Calculated properties

crystal, system, functional, remark, result
amorphous SiO2 with 4.1 OH per nm², "reaction O-[C5H13O2Si]* + MoO2Cl2 → O-MoOCl2(O[C5H13O2Si])* at a full inhibitor layer of trimethoxy(propyl)silane (bound by Si(nPr)(OMe)3 + H* → SiC5H13O2* + CH4O; 2.8 per nm²), 1.45 nm² cell, gas at 10 Pa", transition-state theory on HSE06-D3(BJ)//r2SCAN+rVV10, not checked against measurements; one patch of a glass that a learned potential made; the slab has a lower form; with estimated vibrations, "lg(k/s⁻¹) for the reaction starting from the adsorbed state, 400 °C 2.1"
amorphous Al2O3 with 7.2 OH per nm², "reaction C4H12NSi* + H2O → C4H13NOSi + H* at a full inhibitor layer of bis(dimethylamino)dimethylsilane (bound by SiMe2(NMe2)2 + H* → SiC4H12N* + C2H7N; 1.8 per nm²), 1.11 nm² cell, gas at 10 Pa", transition-state theory on ωB97M-V//r2SCAN+rVV10, r2SCAN+rVV10 missed its lab check on layers' densities and losses; a higher saddle may lie on the way; one patch of a glass that a learned potential made; the slab has a lower form; with estimated vibrations, "lg(k/s⁻¹) for the reaction starting from the adsorbed state, 250 °C -5.7"
amorphous Si3N4 with 4.3 NH2 and 4.3 NH per nm², "reaction Ru(tmm)(CO)3 → Ru(tmm)(CO)2* + CO (Ru(tmm)(CO)3 = tricarbonyl(trimethylenemethane)ruthenium) at a full inhibitor layer of benzoic acid (bound by PhCOOH + NH2* → C7H5O2* + NH3; 4.3 per nm²), 1.16 nm² cell, gas at 10 Pa", transition-state theory on optB88-vdW//r2SCAN+rVV10, "not checked against measurements; from a constrained structure, not a true saddle; its edge-sharing tetrahedra may be unusually reactive; one patch of a glass that a learned potential made; the slab has a lower form; with estimated vibrations", "lg(k/s⁻¹) for the reaction starting from the adsorbed state, 250 °C -36.7"
Ru(0001) (clean surface), "reaction [C5H14NSi]* + Ti(NMe2)4 → NMe2* + [C5H14NSi]Ti(NMe2)3* (Ti(NMe2)4 = tetrakis(dimethylamido)titanium) at a full inhibitor layer of (dimethylamino)trimethylsilane (bound by SiMe3(NMe2) → SiC5H14N* + ½ H2; 1.9 per nm²), 1.57 nm² supercell, gas pressure 10 Pa", transition-state theory on rev-vdW-DF2//r2SCAN+rVV10, "not checked against measurements; from a constrained structure, not a true saddle; with estimated vibrations", "lg(k/s⁻¹) for the reaction starting from the adsorbed state, 250 °C -14.3"
amorphous HfO2 with 6.7×10¹⁴ OH/cm², "reaction HfCl4 → HfCl3* + Cl* at a full inhibitor layer of ethanol (bound by EtOH + OH* → C2H5O* + H2O; 5.9 per nm²), less one molecule per cell,, 1.19 nm² supercell, gas pressure 10 Pa", transition-state theory on optB88-vdW//r2SCAN+rVV10, not checked against measurements; one patch of a glass that a learned potential made; the top may be a constrained point on the way into the layer; with estimated vibrations, "lg(k/s⁻¹) for the reaction starting from the adsorbed state, 250 °C 10.4"
amorphous Ta2O5 (4.7 OH per nm²) with Ru(tmm)(CO)3 chemisorbed as O-Ru(CO)3(tmm·H)* via H transfer from O-H* to the tmm ligand, "reaction Ru(CO)3(tmm·H)* + H2 → RuH(CO)3* + tmm·H2, 1.27 nm² supercell, gas pressure 10 Pa", transition-state theory on optB88-vdW//r2SCAN+rVV10, not checked against measurements; one patch of a glass that a learned potential made; the slab has a lower form; with estimated vibrations, "lg(k/s⁻¹) for the reaction starting from the adsorbed state, 250 °C -2.8"
Cu(111) (clean surface), "reaction AlMe2(OiPr) → C5H12AlO* + H* (by C-H scission; AlMe2(OiPr) = isopropoxodimethylaluminium) at a full inhibitor layer of acetic acid (bound by AcOH → C2H3O2* + ½ H2; 6.7 per nm²), 1.48 nm² supercell, gas pressure 10 Pa", transition-state theory on rev-vdW-DF2//r2SCAN+rVV10, "not checked against measurements; the inhibitors move aside, over an unknown barrier; with estimated vibrations", "lg(k/s⁻¹) for the reaction starting from the adsorbed state, 250 °C -3.3"
bare Mo(110), "reaction CF3C2H4SH → C3H4F3S* + H* (by C-H scission), 1.12 nm² cell, gas at 10 Pa", transition-state theory on optB88-vdW//r2SCAN+rVV10, r2SCAN+rVV10 missed its lab check on sticking probabilities; with estimated vibrations, "lg(k/s⁻¹) for the reaction starting from the adsorbed state, 250 °C 6.5"
W(110) (clean surface), "reaction HfCp(NMe2)3 → Hf(C5H5)(NMe2)2* + NMe2* (HfCp(NMe2)3 = (cyclopentadienyl)tris(dimethylamido)hafnium) at a full inhibitor layer of benzotriazole (bound by benzotriazole → C6H5N3*; 2.0 per nm²), 1.48 nm² supercell, gas pressure 10 Pa", transition-state theory on rev-vdW-DF2//r2SCAN+rVV10, not checked against measurements; an unconfirmed saddle; with estimated vibrations, "lg(k/s⁻¹) for the reaction starting from the adsorbed state, 250 °C -15.9"
bare TiN(100) slab, "reaction Mo(PhEt)2 → Mo(PhEt)* + PhEt* (Mo(PhEt)2 = bis(ethylbenzene)molybdenum) at a full inhibitor layer of bis(dimethylamino)dimethylsilane (bound by SiMe2(NMe2)2 → SiC4H12N* + C2H6N*; 1.1 per nm²), 1.78 nm² supercell, gas pressure 10 Pa", transition-state theory on optB88-vdW//r2SCAN+rVV10, "not checked against measurements; from a constrained structure, not a true saddle; with estimated vibrations", "lg(k/s⁻¹) for the reaction starting from the adsorbed state, 250 °C -30.2"